Simulation summary

compound  case  functional  remark  nuclear quadrupole coupling constant C_Q of ¹⁷O [MHz]
amorphous InGaZnO4  O atom (bonded to 2 Ga and 1 Zn; 3.77 Å from the defect) at an O vacancy holding one H (charge -1; as H on metal; the missing O was bonded to 1 Ga and 2 Zn; nearest metals Zn at 1.9 Å, Ga at 2.0 Å, Zn at 2.1 Å, Ga at 2.6 Å and Zn at 2.9 Å)  HSE06 on r2SCAN geometries  such values missed their lab check; a learned potential made the glass; metals trap two of the electrons, and in HSE06 such forms are almost never as stable as charge +1; includes a lasting rearrangement of the glass  5.45